Q: What does harmonic transition-state theory on rev-vdW-DF2 give for the reaction C2H2* → 2 CH* on Si-terminated Mo3Si(110) (remark: this method missed its lab check on barriers)?
A: The log10 k$_{fwd}$ (s⁻¹) at 200 °C is 3.9, the log10 k$_{fwd}$ (s⁻¹) at 300 °C is 5.6, the log10 k$_{fwd}$ (s⁻¹) at 400 °C is 6.8, the log10 of the backward rate constant in site⁻¹ s⁻¹ at 300 °C and unit coverages is 7.8 and the log₁₀ of the surface reaction probability per collision from the gas phase at 300 °C is 0.0.